Calculated properties

YScN2 [Cm, no. 8] by LDA -> relative energy vs. C2/m ordering -14.01 meV per atom
MgZnO2 [R-3m] by r²SCANh (remark: doubtful: it includes the strain energy of another functional's geometry) -> relative energy vs. C2/m ordering 2.426 meV per atom